crystal	symmetry	system	observed	theory	remark	result
monoclinic ZrO2	-	Hf on the Zr site complexed with N on the O site	-	HSE06	-	charge-state transition level (+4/+2) referenced to the VBM 1.47 eV; charge-state transition level (+4/+2) under the CBM 3.74 eV; charge-state transition level (+2/-1) referenced to the VBM 1.82 eV; charge-state transition level (+2/-1) under the CBM 3.38 eV
strontium yttrium fluoride (SrYF5)	C2/c	Li on the Sr site	-	r2SCAN with HSE06 band edges	further charges may be stable	zero-phonon line for electron capture in charge state 0 7.00 eV; structural relaxation energy after a defect of charge 0 captures an electron 3.63 eV; avg. phonon energy (e⁻ capture at q = 0) 29 meV; Huang–Rhys factor S (lower bound, electron capture, q = 0) 124.4; classical nonradiative multiphonon (NMP) barrier for electron capture in charge state 0 0.78 eV; luminescence band maximum for radiative capture of an electron by the defect with charge 0 3.37 eV
RbI3	Pnma	Se on I's site, site 4c at 0.13 0.25 0.54, in equilibrium with the phases into which the crystal would decompose	-	r2SCAN+rVV10 with HSE06 band edges	-	charge-state +1 formation energy (EF at the VB maximum) -0.04 eV; charge-state 0 formation energy (EF at the VB maximum) 0.99 eV; charge-state -1 formation energy (EF at the VB maximum) 2.04 eV
CaTiTeO6	P312	Sb on Te's site	-	r2SCAN with HSE06 band edges	further charges may be stable	zero-phonon line for electron capture in charge state 0 2.92 eV; structural relaxation energy after a defect of charge 0 captures an electron 1.30 eV; avg. phonon energy (e⁻ capture at q = 0) 55 meV; Huang–Rhys factor S (lower bound, electron capture, q = 0) 23.8; classical nonradiative multiphonon (NMP) barrier for electron capture in charge state 0 0.50 eV; luminescence band maximum for radiative capture of an electron by the defect with charge 0 1.62 eV
ZnO	P63mc	(10-10) surface, ending in Zn3O3 over Zn3O3, from the bulk band edges	ZnO (wurtzite, P63mc): electron affinity 4.35 eV	HSE06	-	electron affinity 4.54 eV
scandium iridium carbide (Sc3IrC4)	Immm	(112) surface plane, top layer C, then Sc	-	r2SCAN	-	E_vac − EF 3.59 eV
BaAl4Sb2O12	I4/m	-	-	r2SCAN	-	computed direct band gap 4.38 eV; computed band gap with SOC 4.39 eV
lanthanum zinc aluminum sulfide (La3ZnAlS7)	P63	Zr on the La site	-	r2SCAN with HSE06 band edges	further charges may be stable	zero-phonon transition energy for hole capture by the q = 0 defect 2.30 eV; E_rel (h⁺ capture at q = 0) 0.39 eV; average vibrational quantum for hole capture by a center of charge 0 32 meV; lower bound on the electron–phonon coupling strength (Huang–Rhys S) for hole capture at defect charge 0 12.2; classical barrier ΔEb for non-radiative hole capture in the 0 charge state 2.31 eV; emission peak energy for radiative hole capture in charge state 0 1.90 eV
Ca3Au2Bi2	Cmmm	(100) surface, ending in Ca3Au2Bi2 over Ca3Au2Bi2	-	r2SCAN+rVV10	-	average surface stress (fxx + fyy)/2 (positive in tension) 0.3 N/m
CrMoO4F	P4/nmm	(101) surface plane, top layer a half layer of O, then a half layer of F, a half layer of O and Mo, from the bulk band edges	-	HSE06	-	electron affinity 5.56 eV
BaGa2Ge2O8	P21/c	Mg on the Ga site, 4e Wyckoff site, (x, y, z) = (0.43, 0.08, 0.73)	-	r2SCAN with HSE06 band edges	further charges may be stable	zero-phonon line for electron capture in charge state 0 3.26 eV; structural relaxation energy after a defect of charge 0 captures an electron 1.29 eV; avg. phonon energy (e⁻ capture at q = 0) 58 meV; Huang–Rhys factor S (lower bound, electron capture, q = 0) 22.3; classical nonradiative multiphonon (NMP) barrier for electron capture in charge state 0 0.75 eV; luminescence band maximum for radiative capture of an electron by the defect with charge 0 1.97 eV
WRu7 intermetallic	P-6m2	dilute Al impurity	-	r2SCAN	it replaces Ru; with a chemical potential of -0.01 eV for the replaced atom	enthalpy of solution from the pure element -0.63 eV
SrAg2GeF8	P2/m	(001) surface plane, top layer a half layer of Ag, then F	-	r2SCAN	-	average surface stress (fxx + fyy)/2 (positive in tension) -0.6 N/m
yttrium indium oxide (Y4In2O)	P21/m	neutral O vacancy, O-rich conditions	-	r2SCAN	-	E_form 6.65 eV
wurtzite GaN	-	F on the N site complexed with Sc on the Ga site	-	r2SCAN	-	charge-state transition level (+2/0) referenced to the VBM 1.98 eV
Mg2HfO4	C2/m	Mg vacancy	-	HSE06	-	charge-state transition level (+3/+2) referenced to the VBM 0.53 eV; charge-state transition level (+3/+2) under the CBM 4.96 eV; charge-state transition level (+2/-1) referenced to the VBM 1.18 eV; charge-state transition level (+2/-1) under the CBM 4.31 eV; charge-state transition level (-1/-2) referenced to the VBM 1.31 eV; charge-state transition level (-1/-2) under the CBM 4.17 eV